DFT (r2SCAN) gives the (001) surface plane of Ga3PdZr2 (space group #8) a surface energy σ of 1.5 J m-2.
DFT (r2SCAN) gives the (30-31) surface of SrPd6Ga4 (space group P-6m2) a surface energy σ of 1.3 J m-2.
r2SCAN+rVV10 predicts that the (10-2) surface plane of MgAl(HAsO4)(AsO4)·2H2O (space group #4) has a surface energy σ of 0.7 J m-2.
r2SCAN+rVV10 predicts that DyK2Cl5 (space group #62) has a cell volume per atom of 26 A^3/atom.
DFT (r2SCAN) gives SnTi3O7 (space group #4) a position of the hole polaron level relative to the valence band edge of 1.41 eV and a self-trapped hole (STH) binding energy of 0.61 eV.
DFT (r2SCAN) gives Zn3P2S8 (space group C2) a net magnetization of 0.0 μ_B/atom.
DFT (r2SCAN) gives TaNi3 (space group Pmmn) (species: O2) an energy released on O2 uptake of 7.58 eV per molecule and an O2 mass uptake (step 1) of 11.2 %.
HSE06 without dispersion (on r2SCAN+rVV10's structures) predicts that WNb3Se8 (space group #8) (scheme: MBD-FI, parts: layers) has a HSE06 exfoliation energy without dispersion correction of -1.4 meV/Å^2.
r2SCAN+rVV10 predicts that Ta5Ge3 (space group #140) has a net magnetization of 0.0 μ_B/atom.
DFT-PBEsol predicts that the (001) surface plane of MoZrN (space group #129) has an electron work function of 2.9 eV.
DFT (r2SCAN) predicts that Sc3AsTe2 (space group R-3m) has an E_form of -1.5 eV/atom.
DFT (r2SCAN) predicts that Sc3Bi2S (space group Immm) has a net magnetization of 0.0 μ_B/atom.
DFT (LDA) gives D022 Pd3Nb a ρ of 11.70 g/cm³, a ΔE vs. competing phases of -54 meV atom⁻¹ and a DOS(E_F) of 0.46 per eV per atom.
HSE06 with spin-orbit coupling where it matters, over all directions predicts that Mo2InCuO8 (space group #15) (carriers: electrons) has an electron effective mass m* of 1.74 m_0.
DFT (r2SCAN) gives O at an interstitial site in SnSc2Sb (space group #63) an E_b of one added O atom of 3.30 eV, a volume change on inserting one O atom of 11.3 Å3 and an O-induced change in net cell magnetic moment (one atom added) of 0.00 μB.
DFT (r2SCAN) gives tau-MnAl (space group P4/mmm) a spin polarization of the current (negative for minority spin) of 0.00 %, a minimum plasma energy ħω_p over all directions of 3.32 eV, an ω_p (maximum over directions) of 5.44 eV, an electron mean free path–resistivity product λρ_0 of 15.2 10⁻¹⁶ Ω m², a best-axis ρλ product of 9.4 10⁻¹⁶ Ω m² and a product of bulk resistivity and mean free path along the least favourable axis of 22.2 10⁻¹⁶ Ω m².
DFT (r2SCAN) predicts that a neutral vacancy on the O sublattice in AlBa3O5 (space group #140) has a vacancy-induced Δμ_tot of -2 μB.
HSE06, as a correction to r2SCAN+rVV10 gives the (100) surface plane of defect chalcopyrite Ga2ZnSe4 (remark: about 0.4 eV less on a face of like energy) an IP (HSE06) of 6.96 eV and a depth of the HSE06 conduction band edge below the vacuum level at the most stable surface of 4.40 eV.
G₀W₀@r2SCAN predicts that β-YF3 (start: r²SCAN, carriers: electrons) has an electron effective mass m* from single-shot GW along the axis of smallest mass of 0.75 m_0, a G0W0 electron effective mass along the heaviest direction of 0.98 m_0, an assured electron density-of-states effective mass (G0W0) of 0.78 m_0, a G₀W₀ conduction-band complexity factor of 0.9 and an assured Fermi surface complexity factor for electrons from G0W0 of 0.9.
r2SCANh predicts that Zn8SbO5(BO3)2(OH)3 (space group P1) (no spin) has a calculated minimum vertical gap between the valence and conduction bands of 4.31 eV and a ρ of 4.34 g/cm³.
HSE06 with spin-orbit coupling where it matters, over all directions gives HfCaN2 (space group #166) an electron effective mass m* of 0.31 m_0.
hybrid DFT (HSE06) predicts that Ba3Te4O11 (space group #2) has an E_form of -1.8 eV/atom.
DFT (r2SCAN) predicts that HoNiIr (space group Imma) has an E_form of -0.7 eV/atom.
DFT (r2SCAN) predicts that the (210) surface plane of MnTa8 (space group #139) has a surface energy σ of 2.8 J m-2.
DFT (r2SCAN) predicts that LuSr23Ba8O32 (space group #123) has a net magnetization of 0.0 μ_B/atom.
DFT (r2SCAN) predicts that Rb2B2Se7 (space group #15) has a shear elastic modulus of 7 GPa and an elastic modulus (E) of 19 GPa.
r2SCAN+rVV10 predicts that KAgSn (space group Pnma) has a net magnetization of 0.0 μ_B/atom.
DFT (r2SCAN) gives the (11-20) surface plane of BeZnS2 (space group #160) a surface energy σ of 0.5 J m-2.
hybrid DFT (HSE06) predicts that Cu2SrGeSe4 (space group #40) has a net magnetization of 0.0 μ_B/atom.
DFT (r2SCAN) predicts that the (113) surface plane of Bi3ZnPd12 (space group #123) has a surface energy σ of 1.1 J m-2.
DFT (r2SCAN) predicts that Sc2O2S (space group #194) has a net magnetization of 0.0 μ_B/atom.
DFT (r2SCAN) gives Pd5CaTe (space group #123) a cell volume per atom of 18 A^3/atom.